First-principles data

At the r2SCAN level, intermetallic Tb5Ni2In4 in No. 55 shows a formation energy per atom of -0.62 eV per atom.
According to r2SCAN+rVV10, W2TeSe3 in No. 187 has a calculated direct-gap volume deformation potential aV of -1.93 eV and a K of 38.3 GPa.
At the r2SCAN level, intermetallic Ba2AgAu6Sn in No. 12 shows a zz component of the Sn electric-field-gradient tensor in its principal axis system of -9.76 ×10²¹ V/m² and a η of the EFG at Sn of 0.26.
At the r2SCAN+rVV10 level, the rubidium yttrium neptunium telluride Rb2YNpTe4 in No. 10 shows a formation energy per atom of -1.54 eV per atom.
At the r2SCAN level, Y2Fe2Rh2IrB4 in Fmmm shows a Bader volume averaged over Y sites of 14.7 Å³, a Bader volume averaged over Fe sites of 12.1 Å³, a Bader volume averaged over Rh sites of 17.2 Å³, a Bader volume averaged over Ir sites of 21.0 Å³ and a Bader volume averaged over B sites of 9.2 Å³.
At the r2SCAN level, intermetallic Ni3Ga in No. 139 shows a Ni 3d orbital occupancy per atom of 8.9, a nickel 3d band centre (filled states only, Fermi level at zero) of -1.98 eV, a Ga 4s orbital occupancy per atom of 1.3, a gallium 4s band centre (filled states only, Fermi level at zero) of -7.75 eV, a Ga 4p orbital occupancy per atom of 2.6 and a gallium 4p band centre (filled states only, Fermi level at zero) of -4.26 eV.
According to HSE06, the sodium lithium chromium chloride NaLiCrCl6 in No. 149 has a calculated direct band gap of 0.75 eV.
At the r2SCAN level, LaPtSnH2 in P63/mmc shows a CIELAB lightness L* of 70, a CIE a* of -5, a CIE 1976 b* coordinate of 3 and a chroma (C*ab) of 6.
At the r2SCAN level, the calcium ruthenium boride CaRuB4 in No. 55 shows a mean Bader charge on calcium atoms of 1.38 e, a mean Bader charge on ruthenium atoms of 0.16 e and a mean Bader charge on boron atoms of -0.38 e.
At the r2SCAN+rVV10 level, the potassium barium iodide K3BaI4 in No. 194 shows an on-site magnetic moment m_Ba of 0.24 Bohr magnetons.
According to r2SCAN, intermetallic Sr6Ca7 in No. 166 has a Bader volume averaged over Sr sites of 41.0 Å³ and a Bader volume averaged over Ca sites of 51.6 Å³.
According to r2SCAN, the zirconium tin nitride Zr3SnN2 in No. 194 has a Zr 4d orbital occupancy per atom of 2.7, a zirconium 4d band centre (filled states only, Fermi level at zero) of -3.28 eV, a Sn 5s orbital occupancy per atom of 1.4, a tin 5s band centre (filled states only, Fermi level at zero) of -7.94 eV, a Sn 5p orbital occupancy per atom of 2.7 and a tin 5p band centre (filled states only, Fermi level at zero) of -3.57 eV.
At the HSE06 level, the europium palladium fluoride EuPdF6 in No. 148 shows a calculated energy band gap of 2.28 eV.
At the r2SCAN level, intermetallic CeGa in No. 63 shows a formation energy per atom of -0.62 eV per atom.
At the r2SCAN level, the strontium silver germanide SrAgGe in No. 44 shows an elastic constant C44 of 29.8 GPa, an elastic constant C55 of 44.0 GPa and an elastic constant C66 of 25.8 GPa.
At the r2SCAN level, the zirconium telluride Zr2Te in No. 12 shows an atomic volume of 23.4 Å^3/atom.
Measurements on GeO2 (phase not stated) find a formation enthalpy of -138.7 kcal/mol (crystalline). At the r2SCAN level, monoclinic germania shows a formation energy per atom of -1.79 eV per atom.
According to HSE06, NaYSiS4 in P21/m has a calculated direct band gap of 3.57 eV and a calculated E_gap with SO coupling of 3.36 eV.
At the r2SCAN+U level, Cu2AsO4 in No. 2 shows a formation energy relative to the convex hull of 27 meV per atom and a ρ_calc of 5.00 g/cc.
According to HSE06, the lanthanum yttrium iridium oxide LaYIrO6 in No. 163 has a calculated direct band gap of 1.90 eV.
At the r2SCAN level, Mg3InN in Pm-3m shows a G-modulus of 50.7 GPa, a Young's modulus of 125 GPa, a lateral contraction ratio ν of 0.23, a ρ_calc of 4.04 g/cc, a K of 76.6 GPa and an A^U of 0.62.
According to r2SCAN+rVV10 shifted to the HSE06 gap, RbCmS2 in No. 194 has a threshold energy for direct absorption of 1 per micrometer of 3.17 eV, a calculated absorption onset relative to the band gap of 0.05 eV, a threshold energy for direct absorption of 10 per micrometer of 3.46 eV, a linear absorption coefficient (direct transitions, 589 nm) of 0.00 per μm and a theoretical maximum power conversion efficiency of a 0.5 μm thick solar cell from direct absorption of 2.9 %.
According to r2SCAN, intermetallic ZrPt6In in No. 123 has an interband part of Im ε(ω) at a photon energy of 0.5 eV of 17, an interband part of Im ε(ω) at a photon energy of 0.75 eV of 23, an interband part of Im ε(ω) at a photon energy of 1 eV of 31, an interband part of Im ε(ω) at a photon energy of 1.25 eV of 30, an interband part of Im ε(ω) at a photon energy of 1.5 eV of 38 and an interband part of Im ε(ω) at a photon energy of 2 eV of 31.
At the r2SCAN level, FeNiPt2 in P4/mmm shows an interband part of Im ε(ω) at a photon energy of 3 eV of 17 and an interband part of Im ε(ω) at a photon energy of 5 eV of 6.3.